DFT results

Ag substituting for Al at the (101)[010] symmetric tilt grain boundary in θ-CuAl2, substituting on the most compressed Al site, one solute atom per 0.92 nm² / r2SCAN (remark: not checked against measurements; a lower structure of the clean boundary exists) / energy change on moving the solute from a substitutional site in bulk CuAl2 to the segregation site: -0.07 eV